Simulation summary

Compound	Space group	System	Functional	Remark	Result	lab value
Zr	R-3m	-	r2SCAN	-	Wulff-averaged surface energy 1.72 J m-2; area fraction of the dominant facet family in the Wulff shape 21 %; Wulff shape flatness 1; Wulff shape elongation 1.05; sphericity of the equilibrium crystal shape 0.97; 5 nm particle formation energy 0.354 eV atom⁻¹	Zr (α (hcp), P63/mmc): mean surface energy = 1.9 J/m²
O12Pb3Y4	P-1	-	r2SCAN	-	Wulff-averaged surface energy 0.95 J m-2; area fraction of the dominant facet family in the Wulff shape 27 %; Wulff shape flatness 1.04; Wulff shape elongation 1.11; sphericity of the equilibrium crystal shape 0.88; 5 nm particle formation energy -2.429 eV atom⁻¹	-
C18Ga3Li7	P3m1	-	r²SCAN+rVV10	-	Wulff-averaged surface energy 0.53 J m-2; area fraction of the dominant facet family in the Wulff shape 85 %; Wulff shape flatness 10.03; Wulff shape elongation 1; sphericity of the equilibrium crystal shape 0.43	-
AlO10RbTh2Ti2	P21/c	-	r2SCAN	-	Wulff-averaged surface energy 0.63 J m-2; area fraction of the dominant facet family in the Wulff shape 63 %; Wulff shape flatness 3.18; Wulff shape elongation 1.08; sphericity of the equilibrium crystal shape 0.72; 5 nm particle formation energy -3.391 eV atom⁻¹	-
K13Sc24S40	P3m1	-	r²SCAN+rVV10	-	Wulff-averaged surface energy 0.35 J m-2; area fraction of the dominant facet family in the Wulff shape 59 %; Wulff shape flatness 3.3; Wulff shape elongation 1; sphericity of the equilibrium crystal shape 0.68; 5 nm particle formation energy -1.995 eV atom⁻¹	-
CaNiO3	P6322	-	r²SCAN+U	-	Wulff-averaged surface energy 1.04 J m-2; area fraction of the dominant facet family in the Wulff shape 69 %; Wulff shape flatness 1; Wulff shape elongation 2.12; sphericity of the equilibrium crystal shape 0.86; 5 nm particle formation energy -1.731 eV atom⁻¹	-
Cu2Se4SnTl2	Ibam	-	r²SCAN+rVV10	-	Wulff-averaged surface energy 0.36 J m-2; area fraction of the dominant facet family in the Wulff shape 33 %; Wulff shape flatness 1.03; Wulff shape elongation 1.19; sphericity of the equilibrium crystal shape 0.94; 5 nm particle formation energy -0.288 eV atom⁻¹	-
Ta6W5Sn2	P4/mmm	-	r2SCAN	-	Wulff-averaged surface energy 1.64 J m-2; area fraction of the dominant facet family in the Wulff shape 55 %; Wulff shape flatness 2.63; Wulff shape elongation 1; sphericity of the equilibrium crystal shape 0.78; 5 nm particle formation energy 0.231 eV atom⁻¹	-
S30Ti29	Cm	-	PBEsol	-	Wulff-averaged surface energy 1.20 J m-2; area fraction of the dominant facet family in the Wulff shape 51 %; Wulff shape flatness 1.9; Wulff shape elongation 1.18; sphericity of the equilibrium crystal shape 0.80; 5 nm particle formation energy -1.457 eV atom⁻¹	-
CuKRbSe4Ta	F222	-	r²SCAN+rVV10	-	Wulff-averaged surface energy 0.28 J m-2; area fraction of the dominant facet family in the Wulff shape 41 %; Wulff shape flatness 1.19; Wulff shape elongation 2.51; sphericity of the equilibrium crystal shape 0.81; 5 nm particle formation energy -1.024 eV atom⁻¹	-
S9Se4Ta7	R3	-	r²SCAN+rVV10	with most of the surface rearranged	Wulff-averaged surface energy 0.75 J m-2; area fraction of the dominant facet family in the Wulff shape 38 %; Wulff shape flatness 2.53; Wulff shape elongation 1; 5 nm particle formation energy -1.021 eV atom⁻¹	-
O11Zr27	P321	-	r2SCAN	-	Wulff-averaged surface energy 1.41 J m-2; area fraction of the dominant facet family in the Wulff shape 42 %; Wulff shape flatness 1.87; Wulff shape elongation 1; sphericity of the equilibrium crystal shape 0.87; 5 nm particle formation energy -1.465 eV atom⁻¹	-
KLaO5W	P212121	-	r2SCAN	-	Wulff-averaged surface energy 0.48 J m-2; area fraction of the dominant facet family in the Wulff shape 43 %; Wulff shape flatness 1; Wulff shape elongation 1.22; sphericity of the equilibrium crystal shape 0.90; 5 nm particle formation energy -2.731 eV atom⁻¹	-
Ca2Eu4KLa5	P-3m1	-	r²SCAN+rVV10	-	Wulff-averaged surface energy 0.43 J m-2; area fraction of the dominant facet family in the Wulff shape 52 %; Wulff shape flatness 2.61; Wulff shape elongation 1; sphericity of the equilibrium crystal shape 0.79; 5 nm particle formation energy 0.204 eV atom⁻¹	-
B6Cd2Hf3Ta	P3m1	-	r2SCAN	-	Wulff-averaged surface energy 1.51 J m-2; area fraction of the dominant facet family in the Wulff shape 51 %; Wulff shape flatness 2.34; Wulff shape elongation 1; sphericity of the equilibrium crystal shape 0.82; 5 nm particle formation energy -0.561 eV atom⁻¹	-
NaZr2NS2	P-3m1	-	r2SCAN	-	Wulff-averaged surface energy 0.72 J m-2; area fraction of the dominant facet family in the Wulff shape 87 %; Wulff shape flatness 1.07; Wulff shape elongation 1; sphericity of the equilibrium crystal shape 0.84; 5 nm particle formation energy -1.692 eV atom⁻¹	-
SnGe8As	R-3m	-	r²SCAN+rVV10	-	Wulff-averaged surface energy 0.53 J m-2; area fraction of the dominant facet family in the Wulff shape 67 %; Wulff shape flatness 3.86; Wulff shape elongation 1	-
TiWO5	C2/m	-	r2SCAN	with most of the surface rearranged	Wulff-averaged surface energy 0.43 J m-2; area fraction of the dominant facet family in the Wulff shape 56 %; Wulff shape flatness 1.05; Wulff shape elongation 1.84; sphericity of the equilibrium crystal shape 0.83; 5 nm particle formation energy -2.633 eV atom⁻¹	-
Se2Zn	P42/m	-	r²SCAN+rVV10	with most of the surface rearranged	Wulff-averaged surface energy 0.41 J m-2; Wulff shape flatness 1; Wulff shape elongation 1.24; sphericity of the equilibrium crystal shape 0.94; 5 nm particle formation energy -0.307 eV atom⁻¹	-
O2Pd	Pnma	-	r²SCAN+rVV10	-	Wulff-averaged surface energy 1.16 J m-2; area fraction of the dominant facet family in the Wulff shape 61 %; Wulff shape flatness 2.94; Wulff shape elongation 1.16; sphericity of the equilibrium crystal shape 0.74; 5 nm particle formation energy -0.351 eV atom⁻¹	-
BaBe4N12Sr9Ti2	P4/nmm	-	r2SCAN	-	Wulff-averaged surface energy 0.61 J m-2; area fraction of the dominant facet family in the Wulff shape 51 %; Wulff shape flatness 2.19; Wulff shape elongation 1; sphericity of the equilibrium crystal shape 0.77; 5 nm particle formation energy -1.046 eV atom⁻¹	-
As4SbSc4Y	I4/m	face: (0 0 1)	r2SCAN	-	Wulff-averaged surface energy 0.64 J m-2; area fraction of the dominant facet family in the Wulff shape 62 %; Wulff shape flatness 1.22; Wulff shape elongation 1; sphericity of the equilibrium crystal shape 0.80; 5 nm particle formation energy -1.352 eV atom⁻¹	-
Cu26Na3	P4/mmm	-	r²SCAN+rVV10	-	Wulff-averaged surface energy 0.64 J m-2; area fraction of the dominant facet family in the Wulff shape 71 %; Wulff shape flatness 4.83; Wulff shape elongation 1; sphericity of the equilibrium crystal shape 0.63; 5 nm particle formation energy 0.159 eV atom⁻¹	-
CsHf4Ti2Si10Te2	P-4m2	-	r²SCAN+rVV10	-	Wulff-averaged surface energy 0.60 J m-2; area fraction of the dominant facet family in the Wulff shape 72 %; Wulff shape flatness 5.2; Wulff shape elongation 1; sphericity of the equilibrium crystal shape 0.61; 5 nm particle formation energy -0.545 eV atom⁻¹	-
Fe3Hg2Ti4	I4/mmm	-	r2SCAN	-	Wulff-averaged surface energy 1.10 J m-2; area fraction of the dominant facet family in the Wulff shape 53 %; Wulff shape elongation 1	-
Cu2Se4SiSr	I-42m	face: (0 0 1)	r2SCAN	-	Wulff-averaged surface energy 0.33 J m-2; Wulff shape flatness 1.36; Wulff shape elongation 1; 5 nm particle formation energy -0.771 eV atom⁻¹	-
CoPt2	P-3m1	-	r2SCAN	-	Wulff-averaged surface energy 1.50 J m-2; area fraction of the dominant facet family in the Wulff shape 41 %; Wulff shape flatness 1.77; Wulff shape elongation 1; sphericity of the equilibrium crystal shape 0.85; 5 nm particle formation energy 0.074 eV atom⁻¹	-
BaBe4CaN12Sr8Ti2	P4/nmm	-	r2SCAN	-	Wulff-averaged surface energy 0.58 J m-2; area fraction of the dominant facet family in the Wulff shape 52 %; Wulff shape flatness 2.17; Wulff shape elongation 1; sphericity of the equilibrium crystal shape 0.76; 5 nm particle formation energy -1.054 eV atom⁻¹	-
Tl2NbV5O16	P21/m	-	r2SCAN	-	Wulff-averaged surface energy 0.20 J m-2; area fraction of the dominant facet family in the Wulff shape 61 %; 5 nm particle formation energy -2.345 eV atom⁻¹	-
As4KLaNi4	P4/mmm	-	r2SCAN	-	Wulff-averaged surface energy 0.59 J m-2; area fraction of the dominant facet family in the Wulff shape 36 %; Wulff shape flatness 2; Wulff shape elongation 1; sphericity of the equilibrium crystal shape 0.86; 5 nm particle formation energy -0.556 eV atom⁻¹	-
Sb4As2Te2Se	P-3m1	-	r²SCAN+rVV10	-	Wulff-averaged surface energy 0.34 J m-2; area fraction of the dominant facet family in the Wulff shape 48 %; Wulff shape flatness 2.25; Wulff shape elongation 1; sphericity of the equilibrium crystal shape 0.83; 5 nm particle formation energy 0.005 eV atom⁻¹	-
NaFe12As6	P-31m	-	r2SCAN	-	Wulff-averaged surface energy 0.86 J m-2; area fraction of the dominant facet family in the Wulff shape 58 %; Wulff shape flatness 1; Wulff shape elongation 1.44; sphericity of the equilibrium crystal shape 0.89; 5 nm particle formation energy 0.009 eV atom⁻¹	-